Calculated properties

An O atom (bonded to 1 In and 3 Zn; 3.89 Å from the defect) at an O vacancy (charge +2; the missing O was bonded to 1 In, 1 Ga and 1 Zn; nearest metals In at 2.3 Å, Zn at 2.5 Å, Ga at 2.7 Å, In at 3.4 Å and In at 3.5 Å) in amorphous In-Ga-Zn oxide (In:Ga:Zn = 1:1:4) was studied in LAK on r²SCAN geometries (remark: such values missed their lab check; a learned potential made the glass), where its ¹⁷O NMR quadrupolar coupling parameter C_Q equals -2.51 MHz. An O atom (bonded to 2 In and 1 Ga; 3.45 Å from the defect) at an O vacancy (charge 0; the missing O was bonded to 4 In; nearest metals In at 1.7 Å, In at 1.9 Å, In at 2.4 Å, In at 2.7 Å and In at 3.6 Å) in amorphous In-Ga-Zn-O (In:Ga:Zn = 2:1:1) was studied in DFT-r2SCAN (remark: not checked against measurements; a learned potential made the glass; with the core hole its sign may differ), where its O 1s BE shift (initial state only) vs. mean O BE of the defect-free film equals -0.23 eV and its initial-state O 1s core-level binding energy shift relative to the same atom in the defect-free structure equals -0.03 eV. Ta3B2 (tantalum boride) (No. 127) was studied in DFT-PBEsol (remark: not checked against measurements), where its electron-phonon coupling constant λ equals 0.196, its λ_tr along the a axis equals 0.200, its c-axis transport electron–phonon coupling constant equals 0.192 and its logarithmically averaged phonon energy ħω_log equals 26.5 meV. Within DFT-HSE06, phosphorus incorporated on the gallium sublattice in CuAu-ordered AlAs2Ga (No. 115) (alloy with an ordered atomic arrangement) is found to have a nearest-neighbour distance d_NN of P (neighbour: As), charge +2 of 2.37 Å, an off-centre displacement of the P atom at charge +2 of 0.01 Å, a nearest-neighbour distance d_NN of P (neighbour: As), charge 0 of 2.34 Å, an off-centre displacement of the P atom at charge 0 of 1.35 Å, a nearest-neighbour distance d_NN of P (neighbour: As), charge -1 of 2.37 Å and an off-centre displacement of the P atom at charge -1 of 1.16 Å. A pair made of the carbon self-interstitial and a hydrogen interstitial defect in 4H-carborundum (lowest-energy configuration for each charge state) was studied in DFT-r2SCAN (remark: not checked against measurements), where its relaxation volume (charge state -1, electron reservoir at the VBM) equals 13.9 Å3, its ΔV_rel (q = -1, E_F = E_C) equals 13.5 Å3, its dE_f/dε_∥ ((001) biaxial strain, tension positive, charge state -1, E_F = E_VBM) equals -441 meV/%, its lowest slope of formation energy vs. tensile strain among defect orientations, uniaxial stress along [100], charge -1, Fermi level at the valence band maximum equals -218 meV/% and its maximum strain derivative of the defect formation energy over orientations, uniaxial tension along [100], charge state -1, Fermi level at the VBM equals -136 meV/%. Within LAK on r²SCAN geometries, an In atom (bonded to 5 O; to 6 O without the defect; 2.82 Å from the defect) at an O vacancy (charge 0; the missing O was bonded to 2 In and 2 Zn; nearest metals Zn at 1.6 Å, Zn at 1.8 Å, In at 1.9 Å, In at 2.8 Å and Zn at 2.9 Å) in amorphous indium zinc oxide with an atomic In:Zn ratio of 1:3 (remark: such values missed their lab check, which had only other elements; a learned potential made the glass) is found to have a C_Q(¹¹⁵In) of -220 MHz. The O atom (of those within 4 Å) whose 1s level changes most at an O vacancy (charge 0) in amorphous In-Ga-Zn oxide (In:Ga:Zn = 5:1:3) was studied in HSE06 on r²SCAN geometries (remark: such values missed their lab check; a learned potential made the glass; some sites may ionize in a larger cell; some sites aren't minima in HSE06), where its absolute value of C_Q(¹⁷O), averaged over 15 sites equals 4.13 MHz, its min abs(C_Q) of ¹⁷O over 15 sites equals 1.91 MHz, its upper end of the range of ¹⁷O C_Q magnitudes across 15 sites equals 6.55 MHz and its standard deviation (1σ) of the magnitude of the ¹⁷O quadrupolar coupling constant C_Q over 15 sites equals 1.24 MHz. The reaction Ru(tmm)(CO)3 → Ru(tmm)(CO)2* + CO* (Ru(tmm)(CO)3 = tricarbonyl(trimethylenemethane)ruthenium) at a full inhibitor layer of (dimethylamino)trimethylsilane (bound by SiMe3(NMe2) → SiC5H14N* + ½ H2; 2.0 per nm²) on bare W(110) surface (supercell area 1.48 nm², p_gas = 10 Pa) was studied in transition-state theory on optB88-vdW//r²SCAN+rVV10 (remark: not checked against measurements; from a constrained structure, not a true saddle; the inhibitors move aside, over an unknown barrier; the rate leaves out the wait in a deeper state, so may be far too fast; the top may be a constrained point on the way into the layer; with estimated vibrations), where its log10(k/s⁻¹) from the adsorbed state at 250 °C equals -5.0.